formula, space group, functional, remark, result, lab value
Cu₄TiTe₄, I4̄2m, HSE06, -, electronic dielectric constant 9.92; real part of the refractive index 3.15; optical birefringence 0.026; below-bandgap Fresnel reflectance 0.268; clamped-ion polarisability 38.2 Å³ per formula unit, -
FeMoF5, C2/c, r²SCAN+U and HSE06, has imaginary modes, electronic dielectric constant 2.45; real part of the refractive index 1.57; optical birefringence 0.028; below-bandgap Fresnel reflectance 0.049; clamped-ion polarisability 7.87 Å³ per formula unit; frequency of the highest polar LO mode 675 cm-1, -
NiTi₄(PO₄)₆, R3̄, r²SCAN+U and HSE06, -, electronic dielectric constant 3.37; ionic contribution to the dielectric constant 8.25; real part of the refractive index 1.84; optical birefringence 0.034; below-bandgap Fresnel reflectance 0.087; clamped-ion polarisability 45.9 Å³ per formula unit, -
BaMg2(BO3)2, P-1, r²SCAN, -, electronic dielectric constant 2.61; ionic contribution to the dielectric constant 6.11; real part of the refractive index 1.62; optical birefringence 0.071; below-bandgap Fresnel reflectance 0.055; clamped-ion polarisability 12.6 Å³ per formula unit, -
La₂ScVO₆, P2₁/c, r²SCAN+U and HSE06, -, electronic dielectric constant 4.60; ionic contribution to the dielectric constant 21.4; real part of the refractive index 2.14; optical birefringence 0.055; below-bandgap Fresnel reflectance 0.133; clamped-ion polarisability 16.6 Å³ per formula unit, -
Sr2OsH6, Fm-3m, HSE06, -, electronic dielectric constant 3.89; real part of the refractive index 1.97; optical birefringence 0.000; below-bandgap Fresnel reflectance 0.107; clamped-ion polarisability 12.9 Å³ per formula unit, -
WOF₃, P2₁2₁2₁, r²SCAN+U and HSE06, -, electronic dielectric constant 3.83; ionic contribution to the dielectric constant 4.97; real part of the refractive index 1.96; optical birefringence 0.478; below-bandgap Fresnel reflectance 0.105; clamped-ion polarisability 7.57 Å³ per formula unit, -
NaBrO₃, P2₁3, r²SCAN, -, electronic dielectric constant 2.67; ionic contribution to the dielectric constant 3.14; real part of the refractive index 1.63; optical birefringence 0.000; below-bandgap Fresnel reflectance 0.058; clamped-ion polarisability 6.34 Å³ per formula unit, "refractive index 1.6117 (cubic, single crystal, at 672 nm)"
Sr₅Zr₃F₂₂, P2₁2₁2, HSE06, -, electronic dielectric constant 2.34; real part of the refractive index 1.53; optical birefringence 0.032; below-bandgap Fresnel reflectance 0.044; clamped-ion polarisability 29.9 Å³ per formula unit, -
SrTiSi₂O₇, Cmcm, HSE06, -, electronic dielectric constant 2.96; real part of the refractive index 1.72; optical birefringence 0.021; below-bandgap Fresnel reflectance 0.070; clamped-ion polarisability 12.9 Å³ per formula unit, -
BaCoF₄, Cc, PBEsol+U, -, electronic dielectric constant 2.65; ionic contribution to the dielectric constant 10.3; real part of the refractive index 1.63; optical birefringence 0.057; below-bandgap Fresnel reflectance 0.057; clamped-ion polarisability 7.50 Å³ per formula unit, -
NaSrAs, P6̄2m, HSE06, -, electronic dielectric constant 7.30; real part of the refractive index 2.70; optical birefringence 0.011; below-bandgap Fresnel reflectance 0.211; clamped-ion polarisability 12.9 Å³ per formula unit, -